First-principles data

Compound, Symmetry, System, Theory, Remark, Result
CuH4NiO4, P-1, -, LDA+U, -, net magnetic moment μ 0.3 μB per atom
TaNb7C4N4, C2, ε_biax = +2.4% in the (001) plane, DFT (LDA), -, electronic DOS in a window of about ±0.4 eV centered on the Fermi energy 0.552 states/eV per atom
SiSn, Pmma, "ε_[010] = -3%, uniaxial", DFT (LDA), "doubtful: the k-mesh, or the interpolation on it, may be too coarse", lowest zone-centre optic mode frequency (negative when imaginary) -45.69 1/cm
Pb2Ge2Se3Te3, Cm, "+3% biaxial strain in the (001) plane, other dimensions held", rVV10, -, electronic DOS in a window of about ±0.2 eV centered on the Fermi energy 0.665 states/eV per atom; strain energy E_s 13.78 meV per atom; average in-plane stress (σ_xx + σ_yy)/2 (tensile > 0) 2.247 GPa